Computed values

Compound; Case; Method; Remark; Mean static relative permittivity at constant strain; Smallest principal component of the clamped static dielectric tensor; ε2^S (static, ε1^S ≤ ε2^S ≤ ε3^S, principal values); ε_max^S (static, largest principal value)
tetragonal Hf0.5Zr0.5O2 in P42/nmc with La at 12.5% and Ce at 6.25% of the cation sites and O vacancies at 3.12% of the O sites for charge neutrality; cell and ions relaxed to zero stress, single Hf13Zr13La4Ce2O62 SQS cell; DFT (PBEsol); "the same calculation in r2SCAN+rVV10 missed its lab check; the tetragonal cell is distorted, and is tetragonal only on average"; 33.7; 26.4; 34.3; 40.5